| formula | space group | case | functional | remark | magnetic moment [μB per atom] |
|---|---|---|---|---|---|
| Cd2MnNb2O8 | C2/c | - | DFT-r2SCAN | - | 0.00 |
| Co2Ag3Cu | P2/m, no. 10 | - | DFT (LDA) | - | 0.55 |
| BaMnGa4O8 | Imm2, no. 44 | - | PBE+U | - | 0.36 |
| FeSn2 | Fmmm | - | RPBE | - | 0.00 |
| AgGeVO5 | C2/c | - | PBE+U | - | 0.00 |
| Na2La2Mn3O10 | I4/mmm, no. 139 | - | PBE+U | - | 0.53 |
| CrWN2 | Imm2, no. 44 | - | LAK | - | 0.50 |
| ScZrVMn | Pmmm, no. 47 | strained +6.75% in shear between [100] and [010] | DFT-PBE | not the ground state | 1.20 |
| Ni2VSb | Fm-3m | - | WC | - | 0.40 |
| CoPd2Pt | P2/m, no. 10 | in the CoPd2Ni lattice | optB88-vdW | - | 0.66 |
| Fe2Pt3Co3 | P4mm, no. 99 | - | DFT (LDA) | - | 1.39 |
| TiNiSi3 | Cmmm | - | DFT-PBE | - | 0.00 |